{"compound": "CoNi₉Pt₂", "space_group": "Cmmm", "method": "PET-OMat-S (machine-learned potential)", "remark": "without LO-TO splitting", "maximum zone-center phonon frequency (no LO-TO splitting) [cm-1]": 265}
{"compound": "cubic BaNbO₃", "system": "sheared by +3% between the [110] and [001] axes", "method": "DFT (PBE)", "calculated band gap [eV]": 0.0}
{"compound": "Ag₃CoCu₂", "space_group": "P4mm", "method": "PET-OMat-S (machine-learned potential)", "remark": "without LO-TO splitting", "maximum zone-center phonon frequency (no LO-TO splitting) [cm-1]": 227}
{"compound": "Re3Sb2S3", "space_group": "P-62m", "method": "PET-OMAD-S (machine-learned potential)", "compression modulus [GPa]": 155}
{"compound": "Ca₅O₆Zn", "space_group": "P3̄m1", "method": "DFT-LDA", "electron band mass [mₑ]": 0.67}
{"compound": "C₂SiTi", "space_group": "Cm", "system": "ε_biax = +1.2% in the (001) plane", "method": "DFT (PBE)", "harmonic average of the effective mass of holes over crystal directions [mₑ]": 0.909, "strain-induced change in total energy [meV atom⁻¹]": 3.513, "mean in-plane stress σ_∥ (positive = tensile) [GPa]": 3.921}
{"compound": "CoSi", "space_group": "Pm-3m", "system": "on the lattice of OsSi", "method": "DFT-LDA", "DOS near E_F (about ±0.2 eV) [states/eV per atom]": 0.930, "spin polarization ratio near the Fermi energy [%]": -50.25, "largest on-site spin moment [μ_B]": 0.639}
{"compound": "Mg2SSe", "space_group": "R-3m", "system": "+2.4% biaxial strain in the (11-20) plane, other dimensions held", "method": "PBEsol+D3(BJ)", "harmonic average of the effective mass of holes over crystal directions [mₑ]": 0.388, "strain-induced change in total energy [meV atom⁻¹]": 11.41, "mean in-plane stress σ_∥ (positive = tensile) [GPa]": 3.926}
{"compound": "tetragonal WSi2", "space_group": "I4/mmm", "system": "-2.4% biaxial strain in the (001) plane", "method": "DFT (r2SCAN)", "DOS near E_F (about ±0.2 eV) [states/eV per atom]": 0.078}
{"compound": "Ba₃Te₇Zr₂", "space_group": "I4/mmm", "method": "MACE-MPA-0 (machine-learned potential)", "remark": "without LO-TO splitting", "maximum zone-center phonon frequency (no LO-TO splitting) [cm-1]": 177}
{"compound": "Ti3AlN", "space_group": "Pm-3m", "method": "MACE-MPA-0+D3(BJ) (machine-learned potential)", "frequency of the lowest Γ-point optical mode (negative values denote imaginary frequencies) [cm-1]": 208.3}
{"compound": "Mn₂SeTe", "space_group": "P6̄m2", "system": "ε_biax = -0.5% in the (112̄0) plane", "method": "DFT (PBE)", "remark": "doubtful", "DOS near E_F (about ±0.2 eV) [states/eV per atom]": 0.094}
{"compound": "Al₂GaN₄Sc", "space_group": "Cm", "system": "-4.5% strain along [010], no Poisson relaxation", "method": "PET-MAD-S 1.6 (machine-learned potential)", "strain-induced change in total energy [meV atom⁻¹]": 25.58, "uniaxial stress (+ tensile, − compressive) [GPa]": -16.31}
{"compound": "GeNi₂Ru₂Si", "space_group": "P3m1", "system": "at 2.5 GPa", "method": "DFT (PBEsol)", "DOS near E_F (about ±0.2 eV) [states/eV per atom]": 0.654}
{"compound": "CdFeNiPb", "space_group": "P4mm", "method": "SevenNet-l3i5 (machine-learned potential)", "enthalpy of formation [eV/atom]": 0.3}
{"compound": "Mo₂N₄TaW", "space_group": "P3m1", "system": "-0.5% uniaxial deformation along [0001]", "method": "DFT (PBEsol)", "volume per atom [A^3/atom]": 10}